Calculated properties

Compound	Symmetry	Method	Remark	Excess enthalpy over a mechanical mixture of P3m1 In3Ga2AlAs6 and P3m1 In3Ga2AlN6 [meV atom⁻¹]
trigonal In3Ga2AlAsN5	P3m1, trigonal	DFT (LDA)	doubtful: it includes the strain energy of another functional's geometry	150.9